Relaxed structures from a DFT study of an N vacancy near the interface of pseudomorphic Al0.5Ga0.5N on GaN(0001)

They can include metastable forms and reference structures, such as a clean host or a free molecule. Learned potentials proposed many of the starting structures, and made any amorphous part.

A periodic cell (Al40Ga120N159, charge -1), relaxed in r2SCAN:
319
Lattice="12.7344 0 0 0 11.0283 0 0 0 25.6158" pbc="T T T"
N 0.003 1.835 0.722
N 3.183 1.833 0.675
N 6.37 1.835 0.722
N 9.551 1.833 0.68
N 1.591 4.589 0.677
N 4.778 4.591 0.723
N 7.958 4.589 0.678
N 11.146 4.591 0.723
N 0 7.346 0.678
N 3.186 7.347 0.723
N 6.366 7.345 0.679
N 9.554 7.349 0.726
N 1.594 10.106 0.724
N 4.775 10.104 0.677
N 7.962 10.106 0.727
N 11.142 10.104 0.68
Ga 1.598 0.919 1.343
Ga 4.771 0.912 1.33
Ga 7.965 0.919 1.344
Ga 11.139 0.913 1.333
Ga 0.006 3.675 1.344
Ga 3.179 3.668 1.331
Ga 6.373 3.674 1.343
Ga 9.547 3.669 1.332
Ga 1.587 6.426 1.332
Ga 4.781 6.431 1.345
Ga 7.954 6.425 1.333
Ga 11.149 6.432 1.344
Ga 3.19 9.189 1.342
Ga 6.362 9.183 1.332
Ga 9.557 9.19 1.347
Ga 12.73 9.183 1.333
N 1.593 0.922 3.3
N 4.773 0.919 3.292
N 7.961 0.922 3.301
N 11.14 0.919 3.294
N 0.001 3.678 3.3
N 3.181 3.676 3.292
N 6.369 3.678 3.3
N 9.549 3.676 3.293
N 1.589 6.434 3.293
N 4.777 6.436 3.301
N 7.957 6.433 3.293
N 11.144 6.436 3.3
N 3.185 9.194 3.299
N 6.365 9.191 3.293
N 9.553 9.193 3.303
N 12.732 9.191 3.294
Ga -0.001 1.839 3.93
Ga 3.184 1.84 3.933
Ga 6.366 1.839 3.929
Ga 9.551 1.84 3.935
Ga 1.592 4.597 3.932
Ga 4.774 4.596 3.928
Ga 7.96 4.597 3.933
Ga 11.141 4.596 3.93
Ga 0 7.356 3.933
Ga 3.182 7.355 3.928
Ga 6.368 7.356 3.933
Ga 9.55 7.354 3.93
Ga 1.591 10.111 3.93
Ga 4.776 10.112 3.933
Ga 7.958 10.111 3.931
Ga 11.143 10.112 3.936
N 3.183 1.845 5.888
N 6.366 1.843 5.886
N 9.55 1.844 5.891
N 12.732 1.843 5.887
N 1.59 4.603 5.888
N 4.775 4.602 5.886
N 7.959 4.602 5.888
N 11.14 4.602 5.887
N 3.182 7.363 5.885
N 6.368 7.362 5.888
N 9.549 7.359 5.888
N 12.732 7.362 5.889
N 1.591 10.117 5.888
N 4.774 10.117 5.889
N 7.957 10.117 5.89
N 11.142 10.117 5.892
Ga 1.59 0.927 6.527
Ga 4.774 0.927 6.527
Ga 7.956 0.927 6.529
Ga 11.142 0.927 6.53
Ga 3.183 3.684 6.524
Ga 6.367 3.681 6.524
Ga 9.549 3.683 6.527
Ga 12.731 3.681 6.524
Ga 1.59 6.444 6.521
Ga 4.774 6.443 6.52
Ga 7.958 6.44 6.525
Ga 11.14 6.44 6.525
Ga 0 9.2 6.529
Ga 3.182 9.201 6.529
Ga 6.365 9.2 6.529
Ga 9.549 9.198 6.528
N 1.589 0.933 8.482
N 4.772 0.933 8.479
N 7.955 0.932 8.486
N 11.141 0.933 8.485
N 3.181 3.691 8.476
N 6.367 3.683 8.478
N 9.548 3.686 8.481
N 12.727 3.684 8.479
N 7.957 6.444 8.479
N 11.139 6.444 8.481
N 1.588 6.452 8.471
N 4.773 6.451 8.473
N -0.001 9.208 8.483
N 3.181 9.209 8.486
N 6.363 9.207 8.483
N 9.548 9.202 8.484
Ga 0 1.848 9.13
Ga 6.36 1.848 9.13
Ga 9.548 1.85 9.126
Ga 3.182 1.853 9.12
Ga 1.584 4.614 9.104
Ga 4.778 4.612 9.107
Ga 7.957 4.606 9.12
Ga 11.138 4.605 9.121
Ga 3.18 7.367 9.116
Ga 6.366 7.367 9.117
Ga 9.546 7.363 9.122
Ga 12.732 7.368 9.116
Ga 1.589 10.128 9.132
Ga 4.774 10.13 9.13
Ga 7.956 10.122 9.126
Ga 11.14 10.123 9.123
N 1.574 4.625 11.046
N 0.003 1.847 11.089
N 6.352 1.847 11.087
N 3.182 1.867 11.069
N 9.548 1.85 11.079
N 4.784 4.621 11.052
N 7.957 4.608 11.07
N 11.134 4.607 11.075
N 3.178 7.372 11.067
N 6.369 7.374 11.065
N 9.544 7.364 11.076
N 12.728 7.376 11.066
N 1.588 10.139 11.091
N 4.774 10.141 11.085
N 7.956 10.126 11.079
N 11.139 10.128 11.075
Ga 7.95 0.935 11.725
Ga 11.14 0.934 11.732
Ga 1.609 0.951 11.744
Ga 3.178 3.721 11.679
Ga 6.362 3.689 11.713
Ga 9.543 3.687 11.724
Ga 12.733 3.693 11.708
Ga 7.952 6.444 11.72
Ga 11.141 6.448 11.709
Ga 1.584 6.456 11.71
Ga 4.775 6.455 11.702
Ga 3.183 9.21 11.714
Ga 6.363 9.208 11.723
Ga 9.548 9.205 11.713
Ga 12.729 9.21 11.723
Ga 4.752 0.949 11.759
N 3.143 3.756 13.604
N 4.808 6.485 13.646
N 4.697 0.943 13.738
N 7.974 0.95 13.674
N 11.114 0.917 13.696
N 1.655 0.98 13.716
N 0.024 3.706 13.653
N 6.391 3.699 13.657
N 9.513 3.663 13.685
N 7.924 6.419 13.682
N 1.548 6.455 13.665
N 11.169 6.461 13.658
N 3.212 9.226 13.656
N 6.337 9.19 13.676
N 9.58 9.218 13.663
N 12.7 9.197 13.681
Ga 6.338 1.846 14.329
Al 9.542 1.843 14.279
Ga 0.015 1.855 14.309
Al 1.572 4.64 14.255
Ga 4.778 4.631 14.272
Al 7.948 4.593 14.272
Ga 11.138 4.601 14.283
Ga 3.181 7.37 14.281
Al 6.366 7.367 14.272
Ga 9.546 7.358 14.284
Al 12.725 7.374 14.269
Ga 1.599 10.126 14.29
Al 4.77 10.119 14.291
Ga 7.954 10.119 14.289
Al 11.14 10.122 14.274
Al 3.171 1.995 14.354
N 1.485 4.66 16.135
N 9.508 1.801 16.171
N 7.915 4.542 16.164
N 4.819 4.638 16.217
N 11.158 4.591 16.239
N 6.353 7.301 16.161
N 12.671 7.342 16.159
N 3.205 7.355 16.235
N 9.574 7.357 16.24
N 4.792 9.953 16.154
N 1.603 10.064 16.235
N 7.995 10.114 16.243
N 11.101 10.091 16.165
N 0.102 1.829 16.26
N 6.309 1.812 16.271
Ga 3.124 3.578 16.577
Al 1.744 0.845 16.83
Ga 4.494 0.779 16.845
Al 7.915 0.91 16.807
Ga 11.156 0.911 16.809
Al 6.331 3.644 16.798
Al 0.019 3.674 16.793
Ga 9.531 3.652 16.808
Ga 1.567 6.448 16.804
Al 4.777 6.427 16.797
Ga 7.947 6.394 16.804
Al 11.142 6.419 16.799
Ga 6.384 9.145 16.815
Al 3.2 9.172 16.802
Al 9.554 9.186 16.805
Ga 12.708 9.176 16.808
N 1.625 0.92 18.722
N 8 0.921 18.701
N 3.146 3.608 18.673
N 0.031 3.682 18.69
N 6.401 3.676 18.696
N 4.81 6.436 18.695
N 11.177 6.438 18.696
N 3.226 9.19 18.704
N 9.59 9.195 18.701
N 4.775 0.856 18.843
N 11.114 0.887 18.768
N 9.518 3.641 18.77
N 1.559 6.404 18.767
N 7.932 6.392 18.768
N 6.35 9.14 18.781
N 12.702 9.157 18.773
Ga 0.013 1.83 19.324
Al 3.2 1.811 19.313
Ga 6.376 1.818 19.328
Al 9.548 1.818 19.329
Al 1.606 4.562 19.287
Ga 4.757 4.562 19.283
Al 7.949 4.571 19.329
Ga 11.152 4.583 19.328
Ga 3.193 7.337 19.33
Al 6.366 7.322 19.334
Ga 9.558 7.34 19.331
Al 12.731 7.333 19.333
Ga 1.607 10.091 19.337
Ga 7.968 10.098 19.337
Al 11.142 10.094 19.335
Al 4.787 10.075 19.354
N 3.15 1.807 21.223
N 9.519 1.803 21.227
N 1.564 4.556 21.2
N 7.926 4.56 21.227
N 6.335 7.31 21.231
N 12.699 7.317 21.228
N 4.745 10.058 21.248
N 11.11 10.076 21.23
N 0.032 1.844 21.296
N 6.409 1.845 21.306
N 4.802 4.594 21.272
N 11.176 4.601 21.295
N 3.216 7.353 21.299
N 9.584 7.357 21.298
N 1.627 10.111 21.303
N 7.994 10.113 21.304
Ga 4.771 0.899 21.845
Ga 3.177 3.656 21.849
Ga 1.586 6.406 21.848
Al 1.601 0.911 21.854
Al 7.966 0.91 21.864
Ga 11.138 0.904 21.86
Al 0.011 3.667 21.85
Al 6.368 3.665 21.852
Ga 9.544 3.657 21.857
Al 4.779 6.413 21.852
Ga 7.953 6.411 21.86
Al 11.148 6.422 21.861
Al 3.189 9.172 21.869
Ga 6.365 9.164 21.866
Al 9.558 9.18 21.864
Ga 12.729 9.171 21.861
N 1.63 0.93 23.756
N 4.743 0.889 23.818
N 7.999 0.93 23.764
N 11.111 0.89 23.824
N 3.15 3.648 23.818
N 9.518 3.647 23.822
N 0.04 3.689 23.753
N 6.403 3.69 23.756
N 1.558 6.401 23.817
N 4.813 6.441 23.755
N 7.928 6.403 23.824
N 11.18 6.444 23.76
N 3.22 9.198 23.766
N 6.338 9.158 23.829
N 9.59 9.201 23.762
N 12.701 9.16 23.824
Ga 0.009 1.833 24.381
Al 3.184 1.827 24.387
Ga 6.372 1.832 24.379
Al 9.551 1.828 24.395
Al 1.592 4.584 24.391
Ga 4.78 4.588 24.383
Al 7.957 4.583 24.392
Ga 11.15 4.588 24.382
Al 0 7.34 24.391
Ga 3.189 7.342 24.382
Al 6.365 7.339 24.393
Ga 9.557 7.346 24.387
Ga 1.598 10.104 24.384
Al 4.775 10.099 24.39
Ga 7.967 10.103 24.388
Al 11.142 10.099 24.395

A periodic cell (Al40Ga120N159, charge +3), relaxed in r2SCAN:
319
Lattice="12.7344 0 0 0 11.0283 0 0 0 25.6158" pbc="T T T"
N 0.003 1.84 0.738
N 3.181 1.838 0.695
N 6.367 1.84 0.739
N 9.549 1.838 0.691
N 1.591 4.594 0.693
N 4.775 4.596 0.739
N 7.956 4.595 0.691
N 11.145 4.596 0.737
N -0.001 7.352 0.692
N 3.185 7.355 0.741
N 6.364 7.353 0.692
N 9.552 7.354 0.733
N 1.593 10.113 0.738
N 4.773 10.111 0.693
N 7.959 10.111 0.737
N 11.141 10.109 0.691
Ga 9.545 3.674 1.348
Ga 7.953 6.431 1.348
Ga 1.597 0.923 1.366
Ga 4.769 0.917 1.355
Ga 7.964 0.923 1.362
Ga 11.137 0.917 1.35
Ga 0.005 3.68 1.364
Ga 3.177 3.673 1.355
Ga 6.372 3.68 1.364
Ga 1.585 6.43 1.352
Ga 4.781 6.437 1.363
Ga 11.147 6.438 1.36
Ga 3.188 9.196 1.365
Ga 6.361 9.188 1.35
Ga 9.556 9.194 1.359
Ga 12.729 9.188 1.351
N 1.595 0.922 3.319
N 4.771 0.92 3.311
N 7.959 0.922 3.314
N 11.142 0.92 3.306
N 0.003 3.677 3.317
N 3.181 3.674 3.312
N 6.367 3.677 3.317
N 9.548 3.676 3.303
N 1.589 6.431 3.308
N 4.776 6.433 3.315
N 7.957 6.434 3.303
N 11.144 6.436 3.31
N -0.001 9.191 3.307
N 3.185 9.194 3.318
N 6.363 9.191 3.307
N 9.552 9.192 3.309
Ga 0 1.838 3.939
Ga 3.184 1.839 3.947
Ga 6.365 1.838 3.939
Ga 9.551 1.84 3.936
Ga 1.593 4.596 3.943
Ga 4.773 4.595 3.94
Ga 7.96 4.598 3.935
Ga 11.14 4.596 3.932
Ga -0.001 7.353 3.936
Ga 3.182 7.353 3.933
Ga 6.368 7.353 3.936
Ga 9.55 7.353 3.932
Ga 1.59 10.111 3.94
Ga 4.776 10.112 3.943
Ga 7.959 10.109 3.932
Ga 11.142 10.11 3.936
N 0.003 1.836 5.905
N 3.183 1.839 5.915
N 6.363 1.836 5.905
N 9.551 1.84 5.894
N 1.595 4.594 5.908
N 4.771 4.594 5.906
N 7.96 4.597 5.894
N 11.141 4.596 5.892
N -0.001 7.353 5.895
N 3.183 7.354 5.894
N 6.368 7.353 5.895
N 9.55 7.353 5.892
N 1.59 10.114 5.906
N 4.776 10.115 5.908
N 7.96 10.109 5.892
N 11.141 10.11 5.894
Ga 1.593 0.921 6.531
Ga 4.773 0.922 6.531
Ga 7.962 0.917 6.512
Ga 11.139 0.918 6.514
Ga 3.183 3.675 6.532
Ga 6.37 3.679 6.513
Ga 9.551 3.678 6.515
Ga 12.729 3.679 6.514
Ga 1.591 6.438 6.514
Ga 4.775 6.438 6.513
Ga 7.96 6.435 6.515
Ga 11.14 6.434 6.515
Ga 3.182 9.189 6.514
Ga 6.372 9.19 6.513
Ga 9.55 9.189 6.515
Ga 12.729 9.19 6.514
N 1.597 0.923 8.525
N 4.769 0.924 8.522
N 7.962 0.917 8.479
N 11.139 0.917 8.477
N 3.183 3.67 8.523
N 6.372 3.68 8.48
N 9.55 3.676 8.479
N 12.728 3.679 8.481
N 1.59 6.439 8.479
N 4.776 6.439 8.481
N 7.96 6.434 8.479
N 11.14 6.434 8.481
N 3.182 9.186 8.482
N 6.372 9.19 8.477
N 9.55 9.19 8.482
N 12.729 9.19 8.478
Ga 3.184 1.839 9.127
Ga 6.384 1.846 9.086
Ga 9.552 1.841 9.094
Ga 12.715 1.845 9.089
Ga 1.575 4.607 9.085
Ga 4.791 4.607 9.086
Ga 7.966 4.6 9.097
Ga 11.135 4.598 9.1
Ga 3.181 7.349 9.1
Ga 6.374 7.353 9.095
Ga 9.549 7.353 9.1
Ga 12.728 7.353 9.096
Ga 1.586 10.091 9.089
Ga 4.779 10.091 9.084
Ga 7.961 10.108 9.099
Ga 11.139 10.109 9.097
N 6.393 1.849 11.058
N 9.553 1.845 11.062
N 12.705 1.847 11.062
N 1.569 4.617 11.055
N 4.797 4.616 11.059
N 7.965 4.598 11.064
N 11.137 4.595 11.07
N 3.18 7.349 11.073
N 6.378 7.353 11.063
N 9.547 7.352 11.069
N 12.726 7.352 11.064
N 1.581 10.079 11.063
N 4.783 10.08 11.054
N 7.958 10.11 11.07
N 11.141 10.112 11.066
N 3.186 1.841 11.273
Ga 1.498 0.866 11.626
Ga 4.87 0.864 11.624
Ga 3.181 3.788 11.624
Ga 7.98 0.917 11.681
Ga 11.12 0.914 11.693
Ga 6.382 3.686 11.68
Ga 9.548 3.678 11.694
Ga 12.721 3.684 11.685
Ga 7.964 6.431 11.695
Ga 11.135 6.432 11.684
Ga 1.578 6.452 11.694
Ga 4.787 6.456 11.682
Ga 3.183 9.182 11.684
Ga 6.383 9.176 11.694
Ga 9.55 9.187 11.684
Ga 12.711 9.175 11.694
Al 3.19 1.843 13.486
N 1.598 0.923 13.64
N 7.991 0.939 13.647
N 11.17 6.448 13.647
N 4.807 6.457 13.65
N 9.579 9.208 13.649
N 4.769 0.892 13.651
N 11.109 0.901 13.673
N 0.033 3.692 13.652
N 3.156 3.687 13.652
N 6.397 3.695 13.651
N 9.519 3.66 13.671
N 1.56 6.415 13.675
N 7.928 6.414 13.671
N 3.212 9.212 13.653
N 6.335 9.175 13.673
N 12.699 9.17 13.674
Ga 6.378 1.845 14.23
Al 9.551 1.846 14.234
Ga 12.723 1.843 14.237
Al 1.586 4.596 14.226
Ga 4.787 4.604 14.23
Al 7.965 4.6 14.245
Al 12.725 7.347 14.232
Al 6.377 7.354 14.234
Ga 1.586 10.098 14.237
Al 4.776 10.106 14.226
Al 11.136 10.108 14.24
Ga 11.137 4.599 14.257
Ga 3.183 7.351 14.251
Ga 9.55 7.352 14.256
Ga 7.963 10.11 14.25
N 9.515 1.835 16.136
N 1.552 4.574 16.139
N 7.922 4.574 16.147
N 6.349 7.334 16.138
N 12.686 7.318 16.137
N 4.736 10.085 16.138
N 11.104 10.091 16.147
N 0.007 1.857 16.212
N 6.411 1.863 16.209
N 4.819 4.631 16.21
N 11.175 4.606 16.223
N 3.213 7.374 16.224
N 9.579 7.367 16.222
N 1.606 10.1 16.213
N 7.988 10.133 16.222
Al 8.011 0.92 16.793
Ga 11.068 0.907 16.801
Al 6.386 3.69 16.807
Ga 9.542 3.683 16.803
Al 12.721 3.679 16.808
Ga 7.965 6.422 16.802
Al 11.13 6.422 16.796
Ga 1.559 6.482 16.805
Al 4.805 6.488 16.794
Ga 6.407 9.145 16.805
Ga 12.671 9.131 16.802
Al 3.179 9.188 16.808
Al 9.55 9.182 16.795
Al 1.221 0.704 16.928
Ga 5.104 0.721 16.918
Ga 3.177 4.064 16.919
N 1.622 0.936 18.681
N 7.99 0.943 18.68
N 0.031 3.696 18.689
N 6.402 3.698 18.688
N 4.81 6.451 18.68
N 11.175 6.454 18.684
N 3.216 9.206 18.688
N 9.583 9.213 18.683
N 4.743 0.898 18.751
N 11.111 0.902 18.751
N 3.15 3.661 18.75
N 9.517 3.658 18.755
N 1.557 6.41 18.751
N 7.925 6.417 18.754
N 6.33 9.174 18.751
N 12.702 9.172 18.751
Al 3.173 1.833 19.331
Al 9.543 1.842 19.347
Al 7.964 4.601 19.345
Ga 11.137 4.608 19.349
Al 6.369 7.348 19.347
Al 12.719 7.344 19.348
Ga 9.557 7.36 19.345
Ga 7.971 10.114 19.349
Al 11.13 10.104 19.346
Ga 6.407 1.868 19.376
Ga 12.709 1.868 19.376
Al 1.551 4.602 19.368
Ga 4.821 4.615 19.376
Ga 3.192 7.347 19.353
Ga 1.602 10.073 19.377
Al 4.764 10.072 19.368
N 3.147 1.818 21.201
N 9.514 1.817 21.224
N 1.556 4.574 21.232
N 7.921 4.574 21.224
N 6.328 7.333 21.224
N 12.699 7.332 21.225
N 4.737 10.09 21.232
N 11.107 10.089 21.224
N 0.031 1.857 21.301
N 6.396 1.857 21.302
N 4.805 4.613 21.302
N 11.173 4.613 21.295
N 3.213 7.37 21.295
N 9.581 7.371 21.293
N 1.622 10.127 21.301
N 7.988 10.129 21.293
Al 1.597 0.923 21.886
Ga 4.762 0.914 21.889
Al 7.967 0.919 21.888
Ga 11.126 0.909 21.89
Al -0.001 3.683 21.892
Ga 3.172 3.669 21.89
Al 6.377 3.683 21.893
Ga 9.54 3.672 21.885
Ga 1.58 6.432 21.891
Al 4.78 6.442 21.89
Ga 7.95 6.429 21.883
Al 11.144 6.437 21.883
Al 3.188 9.19 21.893
Ga 6.362 9.183 21.889
Al 9.554 9.192 21.881
Ga 12.716 9.182 21.89
N 1.629 0.942 23.765
N 4.738 0.901 23.828
N 7.993 0.941 23.768
N 11.108 0.9 23.831
N 0.035 3.697 23.77
N 3.149 3.654 23.828
N 6.402 3.698 23.771
N 9.515 3.657 23.829
N 1.557 6.413 23.832
N 7.923 6.414 23.828
N 4.809 6.454 23.77
N 11.178 6.455 23.766
N 3.218 9.211 23.771
N 6.331 9.172 23.83
N 9.586 9.213 23.765
N 12.7 9.171 23.831
Ga 0.005 1.842 24.412
Al 3.179 1.837 24.422
Ga 6.372 1.842 24.413
Al 9.546 1.838 24.418
Al 1.587 4.593 24.419
Ga 4.78 4.599 24.414
Al 7.956 4.595 24.417
Ga 11.146 4.6 24.411
Ga 3.188 7.355 24.416
Al 6.364 7.351 24.418
Ga 9.556 7.356 24.407
Al 12.729 7.35 24.418
Ga 1.596 10.114 24.413
Al 4.771 10.108 24.419
Ga 7.965 10.113 24.411
Al 11.137 10.108 24.417

A periodic cell (Al40Ga120N159, charge +2, net moment 1 μB), relaxed in r2SCAN:
319
Lattice="12.7344 0 0 0 11.0283 0 0 0 25.6158" pbc="T T T"
N 0.001 1.84 0.733
N 3.18 1.838 0.688
N 6.367 1.84 0.733
N 9.548 1.838 0.686
N 1.589 4.595 0.688
N 4.775 4.597 0.733
N 7.955 4.595 0.686
N 11.143 4.597 0.732
N 3.184 7.354 0.734
N 6.364 7.353 0.686
N 9.551 7.354 0.73
N 12.732 7.352 0.687
N 1.592 10.112 0.733
N 4.772 10.11 0.687
N 7.959 10.111 0.732
N 11.14 10.109 0.687
Ga 4.768 0.917 1.347
Ga 11.136 0.917 1.345
Ga 3.177 3.674 1.347
Ga 9.544 3.674 1.344
Ga 1.585 6.431 1.345
Ga 7.952 6.431 1.343
Ga 6.36 9.188 1.345
Ga 12.727 9.188 1.345
Ga 1.596 0.923 1.359
Ga 7.963 0.923 1.356
Ga 0.004 3.68 1.357
Ga 6.371 3.68 1.357
Ga 4.78 6.437 1.357
Ga 11.146 6.438 1.355
Ga 3.188 9.195 1.358
Ga 9.555 9.194 1.355
N 1.593 0.922 3.312
N 4.772 0.92 3.304
N 7.959 0.922 3.309
N 11.14 0.919 3.302
N 0.001 3.678 3.311
N 3.18 3.676 3.304
N 6.367 3.678 3.31
N 9.548 3.676 3.3
N 1.589 6.433 3.303
N 4.776 6.435 3.31
N 7.956 6.434 3.3
N 11.143 6.436 3.308
N 3.184 9.193 3.311
N 6.363 9.191 3.302
N 9.551 9.193 3.307
N 12.732 9.191 3.302
Ga 3.183 1.84 3.94
Ga 6.365 1.839 3.935
Ga 9.551 1.84 3.935
Ga 12.732 1.839 3.935
Ga 1.592 4.597 3.939
Ga 4.773 4.596 3.935
Ga 7.959 4.597 3.935
Ga 11.14 4.596 3.932
Ga -0.001 7.354 3.936
Ga 3.182 7.353 3.932
Ga 6.367 7.354 3.935
Ga 9.549 7.353 3.932
Ga 1.589 10.111 3.935
Ga 4.775 10.112 3.938
Ga 7.957 10.11 3.932
Ga 11.142 10.111 3.936
N 0 1.838 5.897
N 3.183 1.84 5.903
N 6.365 1.838 5.897
N 9.55 1.84 5.894
N 1.592 4.596 5.9
N 4.773 4.596 5.897
N 7.959 4.597 5.894
N 11.141 4.596 5.892
N -0.001 7.354 5.895
N 3.182 7.354 5.893
N 6.367 7.354 5.894
N 9.55 7.353 5.892
N 1.59 10.112 5.898
N 4.775 10.112 5.899
N 7.958 10.11 5.892
N 11.142 10.111 5.894
Ga 1.591 0.92 6.524
Ga 4.774 0.921 6.524
Ga 7.96 0.919 6.517
Ga 11.14 0.919 6.518
Ga 3.183 3.677 6.524
Ga 6.368 3.678 6.516
Ga 9.55 3.678 6.518
Ga 12.731 3.678 6.518
Ga 1.59 6.437 6.518
Ga 4.774 6.436 6.517
Ga 7.959 6.435 6.518
Ga 11.14 6.434 6.518
Ga 3.182 9.191 6.518
Ga 6.369 9.191 6.517
Ga 9.549 9.191 6.518
Ga 12.732 9.191 6.518
N 1.592 0.921 8.499
N 4.773 0.922 8.496
N 7.96 0.919 8.482
N 11.141 0.919 8.481
N 3.183 3.676 8.497
N 6.369 3.679 8.482
N 9.55 3.677 8.48
N 12.731 3.678 8.484
N 1.59 6.437 8.481
N 4.775 6.438 8.483
N 7.959 6.435 8.48
N 11.14 6.434 8.483
N 3.182 9.19 8.484
N 6.369 9.191 8.48
N 9.55 9.191 8.483
N 12.731 9.191 8.482
Ga 3.184 1.84 9.11
Ga 6.374 1.842 9.096
Ga 9.551 1.841 9.102
Ga 12.725 1.841 9.1
Ga 1.584 4.602 9.095
Ga 4.781 4.602 9.096
Ga 7.963 4.6 9.102
Ga 11.138 4.598 9.105
Ga 3.181 7.351 9.105
Ga 6.371 7.354 9.102
Ga 9.549 7.353 9.106
Ga 12.731 7.354 9.103
Ga 1.587 10.102 9.1
Ga 4.778 10.102 9.095
Ga 7.959 10.109 9.105
Ga 11.14 10.11 9.103
N 3.185 1.841 11.124
N 6.377 1.843 11.068
N 9.553 1.843 11.067
N 12.722 1.841 11.073
N 1.584 4.605 11.065
N 4.783 4.604 11.069
N 7.963 4.599 11.066
N 11.138 4.595 11.073
N 3.18 7.351 11.075
N 6.372 7.355 11.067
N 9.548 7.352 11.072
N 12.732 7.354 11.068
N 1.585 10.099 11.074
N 4.779 10.1 11.065
N 7.957 10.11 11.073
N 11.142 10.112 11.068
Ga 4.811 0.899 11.649
Ga 3.182 3.719 11.649
Ga 1.558 0.902 11.65
Ga 7.97 0.918 11.687
Ga 11.13 0.916 11.699
Ga 6.377 3.683 11.684
Ga 9.548 3.678 11.7
Ga 12.727 3.682 11.688
Ga 1.584 6.442 11.699
Ga 4.781 6.446 11.687
Ga 7.96 6.434 11.701
Ga 11.139 6.434 11.69
Ga 3.184 9.187 11.688
Ga 6.374 9.185 11.699
Ga 9.55 9.189 11.69
Ga 12.721 9.184 11.699
N 7.991 0.938 13.65
N 6.399 3.697 13.65
N 1.612 0.932 13.661
N 4.761 0.898 13.669
N 11.111 0.901 13.676
N 0.032 3.694 13.654
N 3.157 3.677 13.669
N 9.519 3.66 13.675
N 1.561 6.415 13.678
N 7.927 6.417 13.675
N 4.806 6.456 13.651
N 11.172 6.451 13.651
N 3.213 9.211 13.654
N 6.333 9.177 13.676
N 9.58 9.209 13.652
N 12.701 9.172 13.677
Al 3.194 1.846 13.867
Ga 6.387 1.85 14.248
Al 9.55 1.843 14.245
Al 1.582 4.6 14.241
Ga 4.794 4.609 14.248
Al 12.729 7.349 14.245
Al 6.372 7.356 14.246
Al 4.775 10.101 14.241
Al 11.137 10.108 14.249
Ga 12.717 1.847 14.252
Al 7.965 4.602 14.251
Ga 11.137 4.6 14.262
Ga 3.183 7.351 14.26
Ga 9.55 7.354 14.263
Ga 1.588 10.092 14.252
Ga 7.962 10.11 14.26
N 9.512 1.826 16.145
N 1.56 4.565 16.146
N 7.923 4.577 16.149
N 6.335 7.338 16.146
N 12.697 7.322 16.146
N 4.731 10.099 16.145
N 0.017 1.856 16.219
N 6.4 1.863 16.216
N 4.812 4.62 16.216
N 11.175 4.608 16.225
N 3.212 7.374 16.226
N 9.579 7.368 16.225
N 1.613 10.114 16.22
N 7.986 10.13 16.225
N 11.105 10.089 16.151
Al 7.984 0.917 16.798
Ga 11.092 0.906 16.805
Al 6.383 3.688 16.803
Ga 9.541 3.678 16.803
Al 12.727 3.68 16.805
Ga 7.956 6.428 16.802
Al 11.137 6.428 16.797
Ga 1.576 6.454 16.807
Al 4.788 6.465 16.799
Al 3.182 9.19 16.805
Ga 6.382 9.171 16.806
Al 9.549 9.186 16.797
Ga 12.691 9.153 16.805
Al 1.377 0.796 16.877
Ga 4.921 0.835 16.857
Ga 3.183 3.85 16.858
N 1.621 0.937 18.689
N 7.989 0.942 18.684
N 0.032 3.696 18.688
N 6.401 3.698 18.687
N 4.808 6.452 18.685
N 11.175 6.454 18.686
N 3.215 9.208 18.688
N 9.582 9.213 18.686
N 4.739 0.901 18.755
N 11.108 0.901 18.755
N 3.15 3.657 18.755
N 9.516 3.658 18.756
N 1.557 6.412 18.755
N 7.924 6.417 18.756
N 6.33 9.174 18.755
N 12.7 9.171 18.755
Al 3.174 1.834 19.335
Al 9.541 1.84 19.341
Al 7.959 4.598 19.339
Ga 11.141 4.605 19.343
Al 6.365 7.349 19.34
Al 12.721 7.345 19.342
Ga 3.19 7.35 19.347
Ga 9.556 7.359 19.34
Ga 7.967 10.114 19.344
Al 11.131 10.105 19.341
Ga 6.393 1.858 19.357
Ga 12.716 1.859 19.361
Al 1.565 4.599 19.351
Ga 4.804 4.61 19.357
Ga 1.598 10.086 19.362
Al 4.766 10.086 19.351
N 3.144 1.818 21.211
N 9.512 1.818 21.223
N 1.555 4.574 21.226
N 7.92 4.575 21.223
N 6.328 7.333 21.223
N 12.698 7.332 21.224
N 4.736 10.091 21.225
N 11.105 10.089 21.224
N 0.029 1.857 21.297
N 6.394 1.857 21.296
N 4.803 4.613 21.296
N 11.172 4.613 21.293
N 3.212 7.371 21.294
N 9.58 7.371 21.292
N 1.621 10.128 21.298
N 7.987 10.128 21.293
Al 1.594 0.923 21.879
Ga 4.762 0.914 21.88
Al 7.963 0.92 21.878
Ga 11.127 0.911 21.88
Al 0 3.682 21.881
Ga 3.171 3.67 21.88
Al 6.373 3.682 21.881
Ga 9.539 3.672 21.877
Ga 1.58 6.43 21.88
Al 4.779 6.44 21.879
Ga 7.948 6.429 21.875
Al 11.144 6.437 21.876
Al 3.187 9.192 21.882
Ga 6.358 9.184 21.878
Al 9.553 9.192 21.875
Ga 12.718 9.183 21.881
N 1.627 0.941 23.763
N 4.738 0.901 23.825
N 7.992 0.941 23.763
N 11.107 0.9 23.827
N 0.034 3.698 23.765
N 3.147 3.656 23.825
N 6.401 3.698 23.765
N 9.514 3.657 23.825
N 1.556 6.414 23.827
N 7.922 6.414 23.825
N 4.809 6.454 23.764
N 11.177 6.455 23.762
N 3.218 9.212 23.765
N 6.33 9.172 23.826
N 9.585 9.213 23.762
N 12.698 9.171 23.827
Ga 0.003 1.842 24.404
Al 3.178 1.837 24.413
Ga 6.371 1.842 24.404
Al 9.545 1.838 24.41
Al 1.587 4.594 24.411
Ga 4.779 4.599 24.404
Al 7.954 4.595 24.409
Ga 11.145 4.6 24.403
Ga 3.187 7.356 24.405
Al 6.363 7.351 24.409
Ga 9.554 7.356 24.401
Al 12.729 7.351 24.41
Ga 1.595 10.113 24.404
Al 4.771 10.108 24.411
Ga 7.963 10.113 24.402
Al 11.137 10.108 24.41
